Simulation summary

r2SCAN+rVV10 run on isolated Al_ad on Mo(110) (biaxial tension, ε = 3%) finished: distance to the nearest Mo atom (at its lowest site) = 2.54 Å, height above the clean surface's outermost atom (at its lowest site) = 1.87 Å, Bader charge (at its lowest site) = 0.52 e, magnitude of its Hirshfeld spin moment (at its lowest site) = 0.00 μB